formula	space group	case	method	remark	result	expt.
Ge2Sb2Te5	Cm	(010) slab, t_film = 6.1 Å	PBE	-	avg. NN distance r_NN 2.769 Å; slab thickness between the outermost nuclei 3.601 Å; shortest interatomic distance d_min 2.716 Å	-
Zn2NCl	P3m1	neutral Cl_i center, biaxially strained by +2% in the (0001) plane (ordered-cell indices), supercell of 36 atoms	PBE+D3(BJ)	-	net spin magnetisation per cell 1 μB	-
ScAlO3	R3c	(11-20) slab, t_film = 7.6 Å	vdW-DF-C09	doubtful: it includes the strain energy of another functional's geometry	surface formation energy 1.96 J m-2	-
MnZnBr4	P2/m	sheet, 1 layer	LDA (VWN)	-	max. atomic spin moment m_s 4.408 μB	-
TaSiC2	P63mc	neutral Si_C center (next to 1 Si and 3 Ta), 32-site supercell	r2SCAN+rVV10	-	density of states within about 0.4 eV of the Fermi energy 0.280 states/eV per atom	-
PdCo2	P-3m1	(10-10) slab, t_film = 11.4 Å	PBE	-	WF 4.74 eV	-
InGaNSb	R3m	(11-20) slab, t_film = 7.8 Å	SevenNet-l3i5 (machine-learned potential)	-	surface formation energy 0.26 J m-2	-
RbLi2H3	P-3m1	(11-20) surface, 6.7 Å film	PBE	doubtful: the cells may differ in a second way, such as a distortion that only some of them made, so their differences needn't come from the stated change	slab thickness between the outermost nuclei 7.716 Å; shortest interatomic distance d_min 1.950 Å	-
B2 AlNi	Pm-3m	(110) slab, t_film = 22.5 Å	r2SCAN	-	calculated VBM–CBM gap 0.00 eV	bulk AlNi (CsCl structure, Pm-3m): band gap = 0 eV (metallic, no gap)
β-tridymite SiO2	P63/mmc	-	HSE06+D3(BJ)	-	calculated VBM–CBM gap 7.09 eV	SiO2 (phase not stated): band gap = 9.0 eV (indirect)
BaHCl	-	(100) surface slab, around 9 Å in thickness	PBE	-	calculated E_g^dir 3.600 eV	-
W2Ge3	I4/mmm	-	PBEsol	-	density of states within about 0.4 eV of the Fermi energy 0.530 states/eV per atom	-
CsKF2	P4/mmm	-	r2SCAN	-	calculated VBM–CBM gap 5.74 eV	-
CoNiGeSi	P21	-	MACE-MPA-0 (machine-learned potential)	without LO-TO splitting	maximum zone-center phonon frequency (no LO-TO splitting) 364 cm^-1	-
orthorhombic PtSi	Pnma	(010) slab, t_film = 9.0 Å	LDA	-	avg. NN distance r_NN 2.370 Å; slab thickness between the outermost nuclei 7.162 Å; shortest interatomic distance d_min 2.329 Å	-
Co3NiSi8	Pm-3m	Sn_Si center, 1 out of 16	LDA	-	substitutional energy 1.65 eV	-
HfZrCN	R3m	B substituting for C, 1 in 7	PBE	-	substitutional energy 0.99 eV	-
Sc3In2N5	Immm	(010) surface, 9.1 Å film	rev-vdW-DF2	doubtful: it includes the strain energy of another functional's geometry	surface formation energy 1.21 J m-2	-
MnFe6Co	P4/mmm	Ir_Co center, 1 out of 4	AM05	-	density of states within about 0.4 eV of the Fermi energy 1.040 states/eV per atom; spin polarisation in the vicinity of the Fermi level 24.77 %; net spin magnetisation per cell 67.69 μB; max. atomic spin moment m_s 2.358 μB	-
Sn3Si5	R3m	neutral Si vacancy (site 3 of 5), 32-atom cell	r2SCAN+rVV10	-	density of states within about 0.4 eV of the Fermi energy 0.068 states/eV per atom	-
LiOH	P4/nmm	nanosheet, 4-layer	HSE06@PBE	-	E_vac − E_CBM 0.83 eV	-
WMo	Cmme	(010) surface, 4.4 Å film	PBEsol	-	avg. NN distance r_NN 2.562 Å; slab thickness between the outermost nuclei 2.081 Å; shortest interatomic distance d_min 2.518 Å	-
InGaSSe	R3m	nanosheet, 1 monolayer	PBE0@PBE	-	calculated VBM–CBM gap 3.42 eV	-
GaAlNAs	Pmm2	-	PBE	-	density of states within about 0.4 eV of the Fermi energy 0.155 states/eV per atom	-